crystal & symmetry & system & method & remark & result \\
\hline
AlAg$_5$Mg$_2$ & #55 & - & RPBE & - & RPBE ΔE$_{ads}$(*O) -0.661 eV \\
D0a Ni$_3$Ta(001) surface & - & - & RPBE & - & RPBE ΔE$_{ads}$(*O) -0.83 eV; RPBE-calculated adsorption energy E$_{ads}$ for OH -0.42 eV; ΔE_O* − ΔE_OH* from RPBE -0.42 eV \\
Ba3ZnIr2O9 & P63/mmc & (10-10) surface & RPBE & - & RPBE ΔE$_{ads}$(*O) 2.839 eV; RPBE-calculated adsorption energy E$_{ads}$ for OOH 3.36 eV; ΔE_O* − ΔE_OOH* from RPBE -0.52 eV \\
AlFe$_3$Si$_2$ & #123 & - & RPBE & - & RPBE ΔE$_{ads}$(*O) -0.615 eV \\
TiMoS3 & P21/m & (001) surface, slab: large & RPBE & - & RPBE ΔE$_{ads}$(*O) -2.25 eV \\
NdCo2Ge2 (001) surface & I4/mmm & - & RPBE & - & RPBE ΔE$_{ads}$(*O) -0.98 eV; RPBE-calculated adsorption energy E$_{ads}$ for CO -0.97 eV; ΔE_O* − ΔE_CO* from RPBE 0.00 eV \\
ReSc$_6$Sb$_2$(10$\bar{1}$0) surface & #189 & - & RPBE & - & RPBE ΔE$_{ads}$(*O) -3.401 eV \\
InNiO$_3$(121) surface & #62 & - & RPBE & - & RPBE ΔE$_{ads}$(*O) 3.109 eV; RPBE-calculated adsorption energy E$_{ads}$ for OOH 4.05 eV; ΔE_O* − ΔE_OOH* from RPBE -0.94 eV \\
ZrAgZn & P63/mmc & - & RPBE & −1.93 eV on another face & RPBE ΔE$_{ads}$(*O) -1.65 eV \\
Pd$_8$Fe$_3$(31$\bar{2}$) surface & #12 & slab: large & RPBE & - & RPBE ΔE$_{ads}$(*O) 0.295 eV \\
Al$_8$Fe$_4$Sc(100) surface & #139 & - & RPBE & - & RPBE ΔE$_{ads}$(*O) -1.748 eV \\
Ir$_6$Ba$_7$O$_{19}$(001) surface & #12 & - & RPBE & - & RPBE ΔE$_{ads}$(*O) 2.47 eV \\
Rh$_4$Fe$_3$Si(100) surface & #139 & slab: large & RPBE & - & RPBE ΔE$_{ads}$(*O) -0.038 eV \\
FeTcSi(11$\bar{2}$0) surface & #156 & - & RPBE & - & RPBE ΔE$_{ads}$(*O) -0.49 eV; RPBE ΔE$_{ads}$(*C) 1.91 eV; RPBE adsorption energy difference E$_{ads}$(C) − E$_{ads}$(O) 2.402 eV \\
gupeiite (Fe$_3$Si) & - & (110) surface & RPBE & - & RPBE ΔE$_{ads}$(*O) -0.64 eV; RPBE ΔE$_{ads}$(*C) 1.99 eV; RPBE adsorption energy difference E$_{ads}$(C) − E$_{ads}$(O) 2.627 eV \\
ZrWSi & Pnma & - & RPBE & - & RPBE ΔE$_{ads}$(*O) -2.37 eV; RPBE ΔE$_{ads}$(*C) 0.95 eV; RPBE adsorption energy difference E$_{ads}$(C) − E$_{ads}$(O) 3.319 eV \\